Calculated properties

With DFT-PBEsol, we obtain for Ca₂Ni₂Ga₃ (100) in #12 (13.4 Å film) a surface energy of 1.10 J/m2.